Calculated properties

PBEsol run on FeCoNi in Imm2, (001) biaxial strain, ε = +3% finished: density of states within about 0.2 eV of the Fermi energy = 1.240 states/eV per atom, mean Fermi velocity ⟨v_F⟩ = 2.379 10⁵ m/s, spin polarisation of the electronic states near the Fermi level = -73.38 %, largest atomic spin magnetic moment = 2.668 Bohr magnetons
PET-OMat-S (machine-learned potential) run on Al4Hf3C6 in R-3m, (0001) biaxial strain, ε = -0.75% finished: V/N = 11.9 Å³ per atom
HSE06@PBE run on LiYTe2 in R-3m finished: calculated smallest valence-to-conduction band gap at the same k-point = 2.986 eV
PBE run on Ti2Si3C5 in P3m1 finished: calculated E_g = 1.22 eV
LDA run on Hf5CN4 in R-3m, (0001) biaxial strain, ε = -1.5% finished: V/N = 11.1 Å³ per atom
PBE run on Ho5Fe6Co15C4 in P6/mmm finished: V/N = 12.5 Å³ per atom
PBE run on PdTeSe in P21/c, uniaxial [001] strain of -0.8% finished: V/N = 23.2 Å³ per atom
rev-vdW-DF2 run on SnGe3SSe3 in Pm, uniaxial [010] strain of +1.2% finished: ΔE vs. the undeformed cell = 0.531 meV/atom, applied uniaxial stress (σ > 0 for tension) = 0.615 GPa
HSE06 run on 15R-SiC, (0001) biaxial strain, ε = +1% finished: calculated smallest valence-to-conduction band gap at the same k-point = 4.284 eV; vs expt.: unstrained SiC (3C, F-43m): smallest direct gap = 5.8 eV (X5v-X1c critical point transition, assigned with band calculation, reflectivity)
LDA run on MoGe in P213, on the lattice of RuGe finished: calculated E_g = 0.00 eV
HSE06 run on VZrN2Cl in F222 finished: net magnetization = 0.00 μB/atom
MACE-MPA-0 (machine-learned potential) run on PbNbAsO6 in P312 finished: C44 = 30.12 GPa, Poisson's ratio (Hill) = 0.320, polycrystalline P-wave velocity = 4.892 km/s, transverse wave speed c_T in a polycrystalline solid = 2.515 km/s, θ_D^el = 345.1 K
GFN1-xTB (tight binding) run on BN in P-6m2, (0001) biaxial strain, ε = +3% (remark: doubtful) finished: average electron effective mass = 1.57 m₀
HSE06@PBE run on SiGeN2O in P21, (100) biaxial strain, ε = +2% finished: calculated smallest valence-to-conduction band gap at the same k-point = 5.111 eV
PBE0@PBE run on MgCd3Zn2Te6 in P3m1, (0001) biaxial strain, ε = +1% finished: calculated E_g = 2.44 eV
PET-MAD-S 1.6 (machine-learned potential) run on ZnHgSeTe in R3m, (10-10) biaxial strain, ε = -4.5% finished: V/N = 27.7 Å³ per atom